Simulation summary

NiSi(010) (clean surface, Pnma indexing, b = shortest axis), surface Si atom (bonded to 4 Ni and Si, and to N of the adsorbate; 0.2 Å above the adsorbate-free surface's top heavy atom) beside intact adsorbed NH2, θ = 0.89 nm⁻² | r2SCAN+rVV10 (remark: the thin slab distorts; the surface is metastable, as it has a lower form) | smallest bond length d(Si–Ni): 2.27 Å | Si-Ni bond length (max): 2.48 Å | Si-Si bond distance: 2.51 Å | Si(surface)-N(adsorbate) bond distance: 1.71 Å